DFT-HSE06 run on ZnSb2O6 (zinc antimonate) [No. 12], at a pressure of 15 GPa finished: longest Zn–neighbour distance in the first coordination sphere = 1.904 Å, relative volume variation = -10.22 %